First-principles data

| compound | space group | system | method | result |
|---|---|---|---|---|
| intermetallic Fe2CoPd | P4/mmm | -4.5% biaxial strain in the (001) plane | vdW-DF-cx | density of states within about 0.2 eV of the Fermi level 0.983 states/eV per atom; mean Fermi velocity 3.019 10⁵ m/s; spin polarisation near the Fermi level -62.75 %; largest spin moment on one atom 2.717 μB |
| titanium scandium oxide TiScO3 | R3c | - | PBEsol | density of states within about 0.2 eV of the Fermi level 0.403 states/eV per atom; spin polarisation near the Fermi level 17.61 %; largest spin moment on one atom 0.493 μB |
| CuAsF4 | Cmmm | at 12 GPa | PBEsol | density of states within about 0.2 eV of the Fermi level 0.470 states/eV per atom; spin polarisation near the Fermi level -66.64 %; largest spin moment on one atom 0.208 μB |
| Cs2AgAlH6 | Fm-3m | - | revPBE | density of states within about 0.2 eV of the Fermi level 0.021 states/eV per atom |